Computed values

the oxidation of the Ge–H bond in GeH3-H by HO2⁻ in water (microsolvated by 3 additional waters, 1 mol/L etchant, concerted oxidation) was studied in ωB97M-V/C-PCM//B3LYP-D4 (remark: this method missed its lab check; the change with temperature is unreliable; probably too high, as this functional overestimates saddles with a long O-O bond; ωB97M-V's barriers for Ge and SiGe are far above those from measured etch rates), where its decadic logarithm of the Eyring–Polanyi rate per bond in s⁻¹ at 80 °C with etchant at 1 mol dm⁻³ equals -9.9.
complex of Fe_W and a nearby H adatom in unsupported monolayer 2H-WS2 was studied in r²SCAN+rVV10 (remark: not checked against measurements), where its E_bind (positive = bound) for neutral defects equals 1.78 eV.
Substitutional rhenium on the indium site (Re_In) in zinc-blende InP [F-43m] (neutral charge state) was studied in DFT (PBEsol) (remark: from a small supercell, whose images affect the defect strongly), where its distance between Re and its 4 nearest P neighbours equals 2.30 Å and its spring constant along the Re–P axis for each of the 4 nearest P atoms equals 11.2 eV/Å².
the monoanion [CoF3(H2O)2]⁻ in water solution (trigonal bipyramidal, quartet) was studied in B3LYP-D4/C-PCM with no outer waters, where its length of the O–H bond to the most positive H atom equals 0.971 Å, its ZPE equals 136.6 kJ/mol and its CN of Co equals 5.
Within RPA+rSE@PBEsol//r²SCAN+rVV10, AlMe2Cl adsorbed on Si(100)-(2×1), with one NH2 and one H on each dimer, and every NH2 on the same side of the row (associative (non-dissociative) adsorption at 0.85 nm⁻²) (remark: not checked against measurements; counts from the monomer, though the vapour can be largely dimers) is found to have an adsorption energy (negative if bound) of -1.63 eV.
Within r2SCAN meta-GGA, B at the Σ7 (321)[-111] STGB of bcc W (area per solute atom of 0.94 nm²) (remark: only its sign was checked against measurements) is found to have a ΔW_sep per solute atom (Rice-Wang), as-cleaved solute site, negative for embrittlement of 0.83 eV and a change in work of separation per unit area (solute left in its as-cleaved position) of 0.14 J m-2.
Within rev-vdW-DF2//r²SCAN+rVV10, the reaction O-H* + Ru(EtCp)(NC4H4) → O-Ru(EtCp)* + pyrrole (Ru(EtCp)(NC4H4) = (ethylcyclopentadienyl)(pyrrolyl)ruthenium) on native oxide of tungsten, modeled as amorphous WO3 with 4.1 OH per nm² (in-plane cell area 1.46 nm²) (remark: not checked against measurements; one patch of a glass that a learned potential made) is found to have a reaction energy from the separated reactants to the adsorbed products of -1.03 eV, an energy of the separated products relative to the separated reactants of -0.22 eV and a desorption energy of the gaseous by-product of 0.81 eV.
Within RPBE, O segregants at the asymmetric 52.2° Σ75 (3 -4 0)/(2 -11 10) grain boundary in fcc Rh (lowest configuration found in the search, areal density 5.54 solute atoms/nm²) (remark: not checked against measurements; the solute changed the boundary's structure) is found to have a per-solute average segregation energy vs. the ground-state site in bulk Rh, negative if bound of -1.81 eV.
Within HSE06 hybrid DFT, Si dangling bond with mixed Ge/O/Si backbonding near the interface of a HfO2/SiO2 stack on Si0.75Ge0.25(001) pseudomorphic to Si (0.6 Å into the Si0.75Ge0.25 from interface 1, the upper (001) face of Si0.75Ge0.25 against SiO2, total charge 0, reaction: among the atoms of Si-Cl + H2O, a step that breaks Si-Cl and O-H and forms Si-O, Hf-Cl and O-H) (remark: one path at one site in one model; not checked against measurements) is found to have a reaction energy of -2.10 eV.
a free-standing (-111) film of 8 cation layers cut from monoclinic (P21/c) Hf0.5Zr0.5O2 (Hf and Zr in alternate planes, bare) was studied in PBEsol on r²SCAN+rVV10 geometries (remark: not checked against measurements), where its surface energy γ (mean of both faces) equals 1.1 J m-2, its energy above the bulk monoclinic (P21/c) polymorph equals 193.0 meV per cation and its abs. face-to-face vacuum-level offset equals 0.02 eV.
An ordered monolayer of the aminosilane C6H17NSi (O-H* + R-SiMe2(NMe2) → O-SiMe2R* + HNMe2, R = ethyl) on hydroxyl-covered (0001) plane of α-phase Al2O3 with 15.3 × 10¹⁴ bridging OH groups per cm² (2.04 molecules per square nanometre, with 2 in the computational cell) was studied in rev-vdW-DF2 (remark: this kind of calculation missed its lab check), where its adlayer thickness from the outermost atom of the uncoated surface to that of the adsorbates, disregarding hydrogen equals 4.2 Å.
Within DD-r²SCAN, a complex of substitutional arsenic on the silicon site and interstitial hydrogen (As_Si–H_i) in alpha-quartz O2Si (total magnetic moment 0 μB for q = 0 and 1 μB for q = -1) (remark: it has rearranged away from the named sites; one charge is never the lowest (negative U); one vibration describes it poorly; such values missed their lab check) is found to have a S_HR in charge state 0, from the geometry of charge state -1 of 98, an effective mode energy in charge state 0, one-dimensional 0/-1 configuration coordinate of 29 meV, an effective mode energy in charge state -1, one-dimensional 0/-1 configuration coordinate of 27 meV and a PL band width W(0 K) for hole capture by the -1 state of 0.59 eV.